DFT results

| compound | method | calculated band gap [eV] | measured |
|---|---|---|---|
| CsCl-type cesium auride | HSE06 | 1.29 | optical gap 2.6 eV (CsCl type, 298 K) |